tetragonal Ir5MnTi4 (P4/mmm); r2SCAN; interband imaginary permittivity ε″ at 3 eV 26; interband imaginary permittivity ε″ at 5 eV 14